Computed values

[transition-state theory on rev-vdW-DF2//r²SCAN+rVV10] TiN(111), with a full layer of NH in the places of the next N, reaction MoF6 → MoF5* + F*, 0.93 nm² cell, gas at 10 Pa (remark: this method missed its lab check on sticking probabilities; a structure isn't fully relaxed; crowded by its periodic images; the adsorbed molecule is an ion): Arrhenius activation energy of the reaction from the adsorbed state (250 °C) = 1.32 eV, log10 of the rate constant of the reaction from the adsorbed state in s⁻¹ (250 °C) = -3.1, log10 of the forward rate per site in s⁻¹, ignoring the reverse reaction (250 °C) = -3.1
[transition-state theory on r²SCAN+rVV10] W(110)-(2×1)-O (0.5 ML, threefold hollow sites), reaction [C4H9S]* + Ru(EtCp)2 → EtCp* + [C4H9S]Ru(EtCp) (Ru(EtCp)2 = bis(ethylcyclopentadienyl)ruthenium) at a full inhibitor layer of butanethiol (bound by BuSH → C4H9S* + ½ H2; 5.3 per nm²), 1.70 nm² surface unit cell, gas-phase pressure of 10 Pa (remark: not checked against measurements; an inhibitor lifts off the surface, over an unknown barrier; from a constrained structure, not a true saddle; with estimated vibrations): log10 of the prefactor of the reaction from the adsorbed state in s⁻¹ (250 °C) = 13.5, log10 of the rate constant of the reaction from the adsorbed state in s⁻¹ (250 °C) = -51.8
[transition-state theory on r²SCAN+rVV10] amorphous HfO2 with 6.7 OH per nm², tris(methylcyclopentadienyl)yttrium adsorbed on a full inhibitor layer of aniline (bound by aniline + OH* → C6H6N* + H2O; 4.2 per nm²), less one molecule per cell,, 1.19 nm² cell (remark: not checked against measurements; one patch of a glass that a learned potential made; with estimated vibrations): Arrhenius activation energy of molecular desorption (250 °C) = 0.87 eV, log10 of the prefactor of molecular desorption in s⁻¹ (250 °C) = 18.2, log10 of the rate constant of molecular desorption in s⁻¹ (150 °C) = 7.8, log10 of the rate constant of molecular desorption in s⁻¹ (250 °C) = 9.8, log10 of the rate constant of molecular desorption in s⁻¹ (350 °C) = 11.1
[optB88-vdW//r²SCAN+rVV10] Si0.5Ge0.5(100) surface in which each Si–Ge dimer has OH on Si and H on Ge, with the OH alternating between the two sides of the row, reaction Ge-H* + Ru(EtCp)2 → Ge-Ru(EtCp)* + EtCpH (Ru(EtCp)2 = bis(ethylcyclopentadienyl)ruthenium) at a full inhibitor layer of (dimethylamino)trimethylsilane (bound by SiMe3(NMe2) + H* → SiC3H9* + C2H7N; 3.3 per nm²), less one molecule per cell,, A = 1.22 nm² per cell (remark: not checked against measurements; a higher saddle may lie on the way; from a constrained structure, not a true saddle; one random arrangement of the alloy): transition-state energy (relative to the separated reactants) = 2.37 eV, activation barrier (from the adsorbed state) = 3.60 eV, shift of the transition-state energy by the inhibitor (inhibited less uninhibited surface, each at its best site) = 1.65 eV
[transition-state theory on r²SCAN+rVV10] Si-H/NH-terminated β-Si3N4(0001) (6.0 and 6.0 nm⁻², respectively), reaction N-H* + Hf(NMe2)4 → N-Hf(NMe2)3* + HNMe2 (Hf(NMe2)4 = tetrakis(dimethylamido)hafnium), 1.50 nm² surface unit cell, gas-phase pressure of 10 Pa (remark: this method missed its lab check on sticking probabilities): log10 of the net rate per site in s⁻¹, ignoring competing reactions (150 °C) = -10.7, log10 of the net rate per site in s⁻¹, ignoring competing reactions (250 °C) = -10.0, log10 of the net rate per site in s⁻¹, ignoring competing reactions (350 °C) = -9.5, log10 of the net rate per site in s⁻¹, ignoring competing reactions (450 °C) = -9.1
[r²SCAN+rVV10] AlN(0001), with NH2 on three in four of the top Al atoms and NH3 on the rest, carrying the product of N-H* + MoO2(acac)2 → N-MoO(OH)(acac)2*, reaction MoO(OH)(acac)2* + H2 → MoHO(OH)(acac)* + Hacac, A = 1.00 nm² per cell (remark: not checked against measurements; an unconfirmed saddle; the polar slab has an unscreened field; the precursor's own reaction is doubtful; the saddle covers only part of the step): transition-state energy (relative to the separated reactants) = 0.86 eV
[r²SCAN+rVV10] bare cubic TaN(100), distorted, reaction Ta(NMe2)5 → Ta(NMe2)4* + NMe2* (Ta(NMe2)5 = pentakis(dimethylamido)tantalum) at a full inhibitor layer of bis(dimethylamino)dimethylsilane (bound by SiMe2(NMe2)2 → SiC4H12N* + C2H6N*; 1.3 per nm²), less one molecule per cell,, 1.54 nm² cell (remark: not checked against measurements; its electronic state is in doubt; the ideal slab's distortion is peculiar to this cell): reaction energy (from the separated reactants to the adsorbed products) = -2.28 eV
[transition-state theory on HSE06-D3(BJ)//r²SCAN+rVV10] methylated a-SiO2 representing SiOCH, with surface densities of 2.8 nm⁻² for Si-CH3 and 1.4 nm⁻² for OH, reaction O-H* + Ni(dmap)2 → O-Ni(dmap)* + Hdmap (Ni(dmap)2 = bis(1-dimethylamino-2-propoxo)nickel), 1.45 nm² surface unit cell, gas-phase pressure of 10 Pa (remark: not checked against measurements; one patch of a glass that a learned potential made; the slab may have a lower form): Arrhenius activation energy of desorption of the gaseous product (250 °C) = 1.12 eV, log10 of the rate constant of desorption of the gaseous product in s⁻¹ (250 °C) = 8.6
[optB88-vdW//r²SCAN+rVV10] bare tetragonal W2N(001), of the β-Mo2N type, MoCl5 adsorbed, 1.46 nm² cell (remark: not checked against measurements; its electronic state is in doubt; the slab has a lower form): molecular adsorption energy (negative if bound) = -7.12 eV
[transition-state theory on optB88-vdW//r²SCAN+rVV10] bare TiSi2(001) in the C54 phase, MoCl5 adsorbed on a full inhibitor layer of bis(dimethylamino)dimethylsilane (bound by SiMe2(NMe2)2 → SiC4H12N* + C2H6N*; 1.3 per nm²), A = 1.57 nm² per cell (remark: not checked against measurements; the inhibitors move aside, over an unknown barrier; the slab has a lower form; with estimated vibrations): Arrhenius activation energy of molecular desorption (400 °C) = 5.40 eV, log10 of the rate constant of molecular desorption in s⁻¹ (250 °C) = -32.7, log10 of the rate constant of molecular desorption in s⁻¹ (400 °C) = -21.1, log10 of the rate constant of molecular desorption in s⁻¹ (550 °C) = -13.7
[transition-state theory on optB88-vdW//r²SCAN+rVV10] clean Mo(110) surface, (tert-butylimido)tris(dimethylamido)tantalum adsorbed on a full inhibitor layer of butanethiol (bound by BuSH → C4H9S* + ½ H2; 5.9 per nm²), 1.54 nm² surface unit cell, gas-phase pressure of 10 Pa (remark: not checked against measurements; with estimated vibrations): log10 of the equilibrium fractional coverage by the intact molecule, ignoring reactions (250 °C) = -8.6
[transition-state theory on rev-vdW-DF2//r²SCAN+rVV10] Cu2O(100) with 5.6 bridging OH per nm² (a model of copper's native oxide), HfCl4 adsorbed on a full inhibitor layer of 3-hexyne (bound by hexyne + H* → C6H11*; 2.8 per nm²), 1.43 nm² cell, gas at 10 Pa (remark: not checked against measurements; it binds more strongly between the inhibitors; with estimated vibrations): log10 of the equilibrium fractional coverage by the intact molecule, ignoring reactions (250 °C) = -5.9
[transition-state theory on optB88-vdW//r²SCAN+rVV10] clean Rh(111) surface, reaction SiMe3(NMe2) → C5H14NSi* + H* (by C-H scission; SiMe3(NMe2) = (dimethylamino)trimethylsilane), 0.99 nm² surface unit cell, gas-phase pressure of 10 Pa (remark: r2SCAN+rVV10 missed its lab check on sticking probabilities; its electronic state is in doubt; r2SCAN+rVV10's magnetism here may be an artefact; with estimated vibrations): Arrhenius activation energy of the reaction from the adsorbed state (250 °C) = 0.41 eV, log10 of the rate constant of the reaction from the adsorbed state in s⁻¹ (250 °C) = 8.5, log10 of the reverse rate constant in s⁻¹ (250 °C) = 4.8, log10 of the reaction probability per collision (250 °C) = 0.0
[ωB97M-V//r²SCAN+rVV10] 4H-SiC(0001) with 1 ML of H (one atop each surface Si), reaction Si-H* + Hf(OtBu)4 → Si-Hf(OtBu)3* + tBuOH (Hf(OtBu)4 = tetrakis(tert-butoxo)hafnium), A = 1.56 nm² per cell (remark: not checked against measurements; on the hexagonally stacked one of this polytype's two terraces): reaction energy (from the separated reactants to the separated products) = 0.73 eV
[transition-state theory on rev-vdW-DF2//r²SCAN+rVV10] amorphous InGaZnO4 with 6.9 OH per nm², tricarbonyl(trimethylenemethane)ruthenium adsorbed on a full inhibitor layer of aniline (bound by aniline + OH* → C6H6N* + H2O; 4.3 per nm²), less one molecule per cell,, 1.16 nm² cell (remark: not checked against measurements; one patch of a glass that a learned potential made; the slab has a lower form; with estimated vibrations): log10 of the rate constant of molecular desorption in s⁻¹ (150 °C) = 12.1
[r²SCAN+rVV10] bare Ru(10-10), reaction C5H14NSi* → CH2* + C4H12NSi* at a full inhibitor layer of (dimethylamino)trimethylsilane (bound by SiMe3(NMe2) → SiC5H14N* + ½ H2; 2.2 per nm²), 0.92 nm² cell (remark: this method missed its lab check on layers' densities and losses; r2SCAN+rVV10's magnetism here may be an artefact): activation barrier = 0.27 eV
[optB88-vdW//r²SCAN+rVV10] clean Cu(111) surface, HfCl4 adsorbed on a full inhibitor layer of FC6H4NH2 (bound by FC6H4NH2 → C6H5NF* + ½ H2; 5.4 per nm²), A = 1.48 nm² per cell (remark: not checked against measurements): molecular adsorption energy (negative if bound) = -0.56 eV
[transition-state theory on optB88-vdW//r²SCAN+rVV10] bare Co(0001), reaction [C4H9S]* + CoCp2 → C5H5* + [C4H9S]Co(C5H5) (CoCp2 = bis(cyclopentadienyl)cobalt) at a full inhibitor layer of butanethiol (bound by BuSH → C4H9S* + ½ H2; 6.1 per nm²), less one molecule per cell,, 1.47 nm² cell, gas at 10 Pa (remark: not checked against measurements; a structure isn't fully relaxed; an inhibitor lifts off the surface, over an unknown barrier; from a constrained structure, not a true saddle; its electronic state is in doubt; with estimated vibrations): log10 of the rate constant of the reaction from the adsorbed state in s⁻¹ (250 °C) = -13.4
[transition-state theory on optB88-vdW//r²SCAN+rVV10] amorphous Ta2O5 with 4.7×10¹⁴ OH/cm², MoCl5 adsorbed on a full inhibitor layer of acetic acid (bound by AcOH + OH* → C2H3O2* + H2O; 3.9 per nm²), 1.27 nm² surface unit cell, gas-phase pressure of 10 Pa (remark: not checked against measurements; one patch of a glass that a learned potential made; the slab has a lower form; with estimated vibrations): log10 of the equilibrium fractional coverage by the intact molecule, ignoring reactions (400 °C) = -2.9
[transition-state theory on HSE06-D3(BJ)//r²SCAN+rVV10] amorphous MoO3 with 4.1 OH per nm² (a model of molybdenum's native oxide), reaction O-[C6H11]* + Hf(NMe2)4 → O-Hf(NMe2)3* + [C6H11]NMe2 (Hf(NMe2)4 = tetrakis(dimethylamido)hafnium) at a full inhibitor layer of 3-hexyne (bound by hexyne + H* → C6H11*; 2.7 per nm²), 1.46 nm² cell, gas at 10 Pa (remark: not checked against measurements; a higher saddle may lie on the way; a structure isn't fully relaxed; from a constrained structure, not a true saddle; its electronic state is in doubt; one patch of a glass that a learned potential made; other bonds change too; the true top may be higher; with estimated vibrations): log10 of the reaction probability per collision (250 °C) = 0.0
[transition-state theory on optB88-vdW//r²SCAN+rVV10] wurtzite ZnO(0001) surface hydroxylated with 5.6 OH/nm² at bridging sites, reaction O-[C3H9Si]* + HfCl4 → O-HfCl3* + [C3H9Si]Cl at a full inhibitor layer of (dimethylamino)trimethylsilane (bound by SiMe3(NMe2) + H* → SiC3H9* + C2H7N; 2.8 per nm²), 1.44 nm² surface unit cell, gas-phase pressure of 10 Pa (remark: not checked against measurements; from a constrained structure, not a true saddle; the polar slab has an unscreened field; the top may be a constrained point on the way into the layer; with estimated vibrations): Arrhenius activation energy of the reaction from the adsorbed state (250 °C) = 0.71 eV, log10 of the rate constant of the reaction from the adsorbed state in s⁻¹ (250 °C) = 5.2, log10 of the reaction probability per collision (250 °C) = -8.1
[transition-state theory on r²SCAN+rVV10] amorphous Al2O3 with 7.2×10¹⁴ OH/cm², reaction O-H* + WOCl4 → O-WOCl3* + HCl at a full inhibitor layer of aniline (bound by aniline + OH* → C6H6N* + H2O; 4.5 per nm²), 1.11 nm² surface unit cell, gas-phase pressure of 10 Pa (remark: not checked against measurements; from a constrained structure, not a true saddle; its electronic state is in doubt; one patch of a glass that a learned potential made; the final products' energy is unknown; the slab has a lower form; with estimated vibrations): log10 of the net rate per site in s⁻¹, ignoring competing reactions (250 °C) = -34.7, log10 of the net rate per site in s⁻¹, ignoring competing reactions (400 °C) = -27.1, log10 of the net rate per site in s⁻¹, ignoring competing reactions (550 °C) = -22.3
[r²SCAN+rVV10] Si(110):H with one Si–H bond per top-layer atom, reaction Si3H8 → SiH(SiH3)2* + H* (opening one of the surface's Si-Si bonds), A = 1.25 nm² per cell: Si-Si distance at the transition state (a bond that the reaction forms) = 2.48 Å, H-Si distance at the transition state (a bond that the reaction forms) = 1.79 Å, Si-H distance at the transition state (a bond that the reaction breaks) = 1.97 Å, Si-Si distance at the transition state (a bond that the reaction breaks) = 2.51 Å, lower bound on the transition state's imaginary frequency = 621 cm-1
[transition-state theory on optB88-vdW//r²SCAN+rVV10] Ge(100)-(2×1), with one H on each dimer atom, reaction Ge-H* + MoO2Cl2 → Ge-(MoO2Cl2·H)*, 1.28 nm² cell, gas at 10 Pa (remark: r2SCAN+rVV10 missed its lab check on sticking probabilities; with estimated vibrations): log10 of the rate constant of the reaction from the adsorbed state in s⁻¹ (250 °C) = 5.4
[r²SCAN+rVV10] amorphous TiO2 with 4.1×10¹⁴ OH/cm², reaction Mo(C6H6)2 → Mo(C6H6)* + C6H6, A = 1.46 nm² per cell (remark: not checked against measurements; a structure isn't fully relaxed; one patch of a glass that a learned potential made): reaction energy (from the separated reactants to the adsorbed products) = -0.54 eV, reaction energy (from the separated reactants to the separated products) = 0.11 eV